First-principles data

gas-phase reaction e + GeBr₄ → GeBr₃ + Br⁺ + 2e | r2SCAN-D4//ωB97X-D3(BJ) (remark: not checked against measurements) | Eth (thermochemical, 0 K): 14.80 eV
ion-pair production in the gas phase (e + FeCl₂ → FeCl⁺ + Cl⁻ + e) | PBE0-D3(BJ)//ωB97X-D3(BJ) (remark: not checked against measurements) | Eth (thermochemical, 0 K): 9.09 eV
Br-atom loss on electron ionization of gaseous SnHBr (products: SnH⁺ + Br + 2 e⁻) | PBE0-D3(BJ)//ωB97X-D3(BJ) (remark: not checked against measurements) | Eth (thermochemical, 0 K): 10.70 eV
gas-phase dissociative ionization e⁻ + B(OiPr)2 → B(OiPr) + OiPr⁺ (rearranged) + 2 e⁻ | PBE0-D3(BJ)//ωB97X-D3(BJ) (remark: not checked against measurements) | Eth (thermochemical, 0 K): 9.45 eV
gas-phase dissociative electron attachment e⁻ + c-C4HF7 → C4HF6⁻ (SMILES F[C]1C(F)C(F)(F)C1(F)F) + F, parent molecule: heptafluorocyclobutane | ωB97M-V//ωB97X-D3(BJ) (remark: not checked against measurements) | Eth (thermochemical, 0 K): 2.24 eV
gas-phase reaction e + Sn(SH)₄ → SH⁺ + Sn(SH)₃ + 2e | B2GP-PLYP-D3(BJ)//ωB97X-D3(BJ) (remark: not checked against measurements) | Eth (thermochemical, 0 K): 13.13 eV
the gas-phase dissociative electron attachment e⁻ + CrF → Cr⁻ + F | r2SCAN-D4//ωB97X-D3(BJ) (remark: not checked against measurements) | Eth (thermochemical, 0 K): 4.64 eV
dissociative electron attachment to gas-phase MoOClBr yielding Br⁻ and MoOCl | CCSD(T)//ωB97X-D3(BJ) (remark: not checked against measurements; some of this molecule's thresholds have a large triples correction) | Eth (thermochemical, 0 K): 0.48 eV
ion-pair production in the gas phase (e + BH₂ → BH⁺ + H⁻ + e) | CCSD(T)//ωB97X-D3(BJ) (remark: not checked against measurements) | Eth (thermochemical, 0 K): 12.46 eV
gas-phase dissociative ionization e⁻ + Sb(NMe2)2 → Sb(NMe2) + NMe2⁺ + 2 e⁻ | ωB97M-V//ωB97X-D3(BJ) (remark: not checked against measurements; a ground state's spin is unsure; the ion is taken intact, though it has a lower isomer) | Eth (thermochemical, 0 K): 10.89 eV
the gas-phase dissociative electron attachment e⁻ + Zr(SiMe3)Cl3 → ZrCl3⁻ + SiMe3 | r2SCAN-D4//ωB97X-D3(BJ) (remark: not checked against measurements; a ground state's spin is unsure) | Eth (thermochemical, 0 K): 0.98 eV
gas-phase dissociative electron attachment e⁻ + Al(iPr)3 → Al(iPr)2 + iPr⁻ | B2GP-PLYP-D3(BJ)//ωB97X-D3(BJ) (remark: not checked against measurements) | Eth (thermochemical, 0 K): 3.31 eV
ion-pair production in the gas phase (e + WOBr → WO⁺ + Br⁻ + e) | ωB97M-V//ωB97X-D3(BJ) (remark: not checked against measurements) | Eth (thermochemical, 0 K): 8.55 eV
H-atom loss on electron ionization of gaseous GeH₂(NH₂)₂ (products: GeH(NH₂)₂⁺ + H + 2 e⁻) | PBE0-D3(BJ)//ωB97X-D3(BJ) (remark: not checked against measurements) | Eth (thermochemical, 0 K): 9.59 eV
the gas-phase dissociative electron attachment e⁻ + Ni(O2CH) → Ni⁻ + O2CH | r2SCAN-D4//ωB97X-D3(BJ) (remark: not checked against measurements) | Eth (thermochemical, 0 K): 2.84 eV
gas-phase dissociative electron attachment e⁻ + SnCl3(SMe) → SnCl3⁻ + SMe | r2SCAN-D4//ωB97X-D3(BJ) (remark: not checked against measurements) | Eth (thermochemical, 0 K): -1.40 eV
gas-phase dissociative electron attachment e⁻ + SnH3(NEt2) → SnH2(NEt2)⁻ + H | PBE0-D3(BJ)//ωB97X-D3(BJ) (remark: not checked against measurements) | Eth (thermochemical, 0 K): 1.07 eV
ion-pair dissociation of gaseous SeS into Se⁺ and S⁻ by electron impact | ωB97M-V//ωB97X-D3(BJ) (remark: not checked against measurements) | Eth (thermochemical, 0 K): 11.34 eV
the gas-phase dissociative ionization e⁻ + AlCl2(NSi2H6) → AlCl2⁺ + NSi2H6 + 2 e⁻ | ωB97M-V//ωB97X-D3(BJ) (remark: not checked against measurements) | Eth (thermochemical, 0 K): 12.58 eV
the gas-phase ion-pair formation e⁻ + HfCp(OH) → HfCp⁺ + OH⁻ + e⁻ | CCSD(T)//ωB97X-D3(BJ) (remark: not checked against measurements; a ground state's spin is unsure) | Eth (thermochemical, 0 K): 10.03 eV
gas-phase ion-pair formation e⁻ + SiMe3I → SiMe3⁺ + I⁻ + e⁻ | r2SCAN-D4//ωB97X-D3(BJ) (remark: not checked against measurements) | Eth (thermochemical, 0 K): 6.71 eV
ion-pair production in the gas phase (e + GaHF₂ → GaHF⁺ + F⁻ + e) | ωB97M-V//ωB97X-D3(BJ) (remark: not checked against measurements) | Eth (thermochemical, 0 K): 9.98 eV
dissociative electron attachment to gas-phase YCl₃(C₂H₄) yielding Cl⁻ and YCl₂(C₂H₄) | ωB97M-V//ωB97X-D3(BJ) (remark: not checked against measurements) | Eth (thermochemical, 0 K): 1.26 eV
gas-phase reaction e + Si(GeH₃)F₃ → GeH₃⁺ + SiF₃ + 2e | r2SCAN-D4//ωB97X-D3(BJ) (remark: not checked against measurements) | Eth (thermochemical, 0 K): 11.35 eV